Simulation summary

* La3BC2Br2 (space group #62): r2SCAN meta-GGA dip position in the reflection spectrum 610 nm, R_min at the reflectivity dip 17 %
* BaAg2GaF8 (space group #2): r2SCAN meta-GGA zz component of the Ga electric-field-gradient tensor in its principal axis system 2.13 ×10²¹ V/m², Ga quadrupolar asymmetry parameter ηQ 0.80, absolute value of eQV_zz/h at the gallium nucleus 8.82 MHz, highest pure quadrupole resonance frequency of gallium 4.86 MHz
* NbCuGe (space group #62): r2SCAN meta-GGA volume-normalised absorption cross-section of a small spherical particle in water over 400–700 nm 12 μm²/μm³, volume-normalised absorption cross-section of a small spherical particle in water over 700–1350 nm 5.0 μm²/μm³
* C24H22Cu2I2N4 (space group #2): r2SCAN+rVV10 number of electrons in occupied 2p states per C atom 2.7, C 2p-band center vs. VBM (occupied states) -6.16 eV, number of electrons in occupied 5p states per I atom 5.5, I 5p-band center vs. VBM (occupied states) -2.74 eV
* Cu3Sn (space group #139): r2SCAN meta-GGA mean Bader basin volume V_Bader of Cu 12.7 Å^3, mean Bader basin volume V_Bader of Sn 17.8 Å^3
* Sr3O2(AsO4) (space group #36): r2SCAN meta-GGA energy offset ΔE to the next same-spin valence band 0.07 eV
* KZr2F8 (space group C2/m): r2SCAN meta-GGA saturation magnetic polarisation Js 0.084 T, spin polarization at the Fermi level 100 %
* CaCu6O8 (space group #225): HSE06 hybrid DFT computed bandgap energy 0.00 eV
* Pd9InGa2 (space group #123): r2SCAN meta-GGA imaginary part of the interband dielectric function at 3 eV 12, imaginary part of the interband dielectric function at 5 eV 5.5
* MgSbSe2Br (space group #12), 121Sb Mössbauer effect: r2SCAN+rVV10 antimony isomer shift referenced to InSb -6.10 mm/s, e²qQ for Sb 8.35 mm/s, zz component of the Sb electric-field-gradient tensor in its principal axis system -19.0 ×10²¹ V/m², Sb quadrupolar asymmetry parameter ηQ 0.04
* Ti6NbZn (space group #123): r2SCAN meta-GGA imaginary part of the interband dielectric function at 3 eV 16, imaginary part of the interband dielectric function at 5 eV 6.7
* LiMgPtSn (space group #216): r2SCAN meta-GGA unscreened Drude plasma energy 6.63 eV, lowest plasmon energy 2.07 eV, width of the transparency window above the plasmon 0.21 eV, plasmonic FOM (−Re ε/Im ε) at 633 nm 1.3, solar energy absorption of an opaque layer 35 %, visible transmittance T_vis at a film thickness of 10 nm 81 %
* Sr4Ag2Au5 (space group #10): r2SCAN meta-GGA electronic density of states N(EF) with SO coupling 0.33 per eV per atom
* MgPd4Ga3 (space group #146): r2SCAN meta-GGA mean Bader basin volume V_Bader of Mg 5.3 Å^3, mean Bader basin volume V_Bader of Pd 18.7 Å^3, mean Bader basin volume V_Bader of Ga 13.3 Å^3
* HfFe2Pd8 (space group #12): r2SCAN meta-GGA absolute local spin moment on Fe including SOC 3.45 Bohr magnetons, net spin moment with SOC 7.49 μB per formula unit
* SrZnSn(PO4)2 (space group #2): r2SCAN shifted to the HSE06 gap static index of refraction (electronic only) 1.76, ε_inf 3.11, real refractive index (589 nm) 1.80, long-wavelength Δn 0.045, birefringence at 589 nm 0.055, constringence 30
* Ca3LaB24 (space group #65): r2SCAN meta-GGA ρλ along the worst axis 76.1 ×10⁻¹⁶ Ω m²
* NdWO4Cl (space group C2/m): r2SCAN meta-GGA (remark: 4f levels left out) computed bandgap energy 3.75 eV
* La2Ni5B4 (space group C2/m): r2SCAN meta-GGA unscreened Drude plasma energy 2.75 eV, lowest principal unscreened plasma frequency 1.88 eV, lowest plasmon energy 14.43 eV, solar energy absorption of an opaque layer 47 %, visible transmittance T_vis at a film thickness of 10 nm 27 %, width of the hyperbolic region 0.00 eV
* LaRu4B4 (space group P42/n): r2SCAN meta-GGA interband ε2 averaged over 800–2500 nm 26
* PrNiP (space group P63/mmc): r2SCAN meta-GGA dip position in the reflection spectrum 460 nm, R_min at the reflectivity dip 29 %
* LaCoAl5 (space group #123): r2SCAN meta-GGA absolute value of eQV_zz/h at the cobalt nucleus 14.8 MHz, highest pure quadrupole resonance frequency of cobalt 3.17 MHz
* CaCd(OH)2Cl2 (space group #156): r2SCAN+rVV10 density of states effective mass for electrons 0.48 m0, effective density of states in the conduction band at 300 K 8.4e+18 per cm³, energy separation between the two lowest conduction bands 2.65 eV, valence-band hole effective mass 3.3 m0, mdh* 12 m0, 300 K effective density of valence-band states NV 1.1e+21 per cm³
* Au5As (space group #38): r2SCAN meta-GGA L* 86, a* value 1, b* value 9, colour coordinate C* (CIELAB) 10